First-principles data

Compound & Space group & Functional & Remark & Result \\
\hline
trigonal RaMnO2 & P3121, No. 152 & r2SCAN+U & - & largest spin moment within a sphere 3.82 μB \\
hexagonal BaVS3 & P63/mmc, No. 194 & r2SCAN & - & reflectance (450 nm) 24 %; reflectance (550 nm) 27 %; reflectance (633 nm) 23 %; reflectance (650 nm) 22 % \\
tetragonal Ga2PoSe4 & I4/m, No. 87 & r2SCAN+rVV10 & - & field gradient Vzz (Ga) -1.96 ×10²¹ V/m²; field gradient's asymmetry (Ga) 0.00; quadrupole coupling size (Ga) 8.12 MHz; highest NQR line (Ga) 4.06 MHz; field gradient Vzz (Po) -292 ×10²¹ V/m²; field gradient's asymmetry (Po) 0.00 \\
HgIF & P21/m & r2SCAN+rVV10 & - & hole density of states mass 3.4 m_e; effective density of valence states at 300 K 1.6e+20 per cm³; distance to the next valence band 0.04 eV \\
monoclinic Y2Ni3Si2 & C2/m, No. 12 & r2SCAN & metallic, and in good metals electrons carry most of the heat & bulk over shear modulus 2.09; longitudinal sound speed 5.67 km/s; transverse sound speed 3.06 km/s; mean sound speed 3.42 km/s; Debye temperature 403 K; minimum lattice thermal conductivity 1.0 W/(m K) \\
tetragonal Ba2Mg3InGe4 & P-4m2, No. 115 & r2SCAN & - & bulk modulus 48 GPa \\
monoclinic RbAg2Sc3Te6 & C2/m, No. 12 & r2SCAN+rVV10 & - & nearest neighbours (Ag–Te) 2.77 Å; nearest neighbours (Sc–Te) 2.86 Å; nearest neighbours (Rb–Te) 3.84 Å \\
tetragonal PrFe2Si2 & I4/mmm, No. 139 & r2SCAN & - & interband ε2 (3 eV) 11; interband ε2 (5 eV) 8.4 \\
Fe6Ge2Si & P-62m & r2SCAN & - & plasma frequency 3.32 eV; rms Fermi velocity 3.92 ×10⁵ m/s; resistivity times mean free path 23.7 ×10⁻¹⁶ Ω m²; lowest plasma frequency 3.16 eV; highest plasma frequency 3.62 eV; resistivity times mean free path along best axis 18.0 ×10⁻¹⁶ Ω m² \\
delafossite YbAgO2 & - & r2SCAN & - & elastic constant (C11) 185 GPa; elastic constant (C12) 61.4 GPa; elastic constant (C13) 82.4 GPa; elastic constant (C33) 283 GPa; elastic constant (C44) 8.4 GPa; elastic constant (C14) -0.2 GPa \\
Ga4SnSe7 & Pc & r2SCAN+rVV10 & - & elastic constant (C11) 79.7 GPa; elastic constant (C12) 18.5 GPa; elastic constant (C13) 12.5 GPa; elastic constant (C22) 60.0 GPa; elastic constant (C23) 14.6 GPa; elastic constant (C33) 65.8 GPa \\
triclinic C27H27NO4 & P1, No. 1 & HSE06 & - & theoretical least direct gap 4.93 eV; theoretical band gap with spin-orbit coupling 4.88 eV \\
hexagonal ScRh6As4 & P-6m2, No. 187 & r2SCAN & - & volume 15.2 Å³/atom \\
orthorhombic YRuAl & Pnma, No. 62 & r2SCAN & - & nearest neighbours (Ru–Al) 2.59 Å; nearest neighbours (Y–Ru) 2.84 Å \\
hexagonal Hf3Ti3GaSb2 & P-62m, No. 189 & r2SCAN & - & states at Fermi level with spin-orbit coupling 0.27 per eV per atom \\
hexagonal BaSrPd4Ge2 & P-6m2, No. 187 & r2SCAN & metallic, and in good metals electrons carry most of the heat & bulk over shear modulus 2.90; longitudinal sound speed 3.70 km/s; transverse sound speed 1.80 km/s; mean sound speed 2.02 km/s; Debye temperature 213 K; minimum lattice thermal conductivity 0.51 W/(m K) \\